DFT results

1. Nb3TiSi2Sn2 [P-3m1], P-3m1-ordered, unlike-pair fraction 20%: OFR2 (remark: doubtful: it includes the strain energy of another functional's geometry) energy relative to the ordered P3m1 structure 1.287 meV atom⁻¹
2. C2H6Zn [P21/c]: r2SCAN+rVV10 calculated E_g (direct) 4.854 eV
3. Mo2RhAg5 [Amm2]: DFT-r2SCAN density 10.55 g/cc, average nearest-neighbor distance 2.690 Å, unit cell dimension a 4.551 Å, unit-cell edge length b 5.522 Å, lattice parameter c 10.45 Å, average nearest-neighbor distance at the 12-coordinate Ag site 2.868 Å
4. Au2AlInO4 [R-3m], on the lattice of Au2AlGaO4: DFT-r2SCAN average nearest-neighbor distance 1.993 Å, average nearest-neighbor distance at the 6-coordinate In site 2.077 Å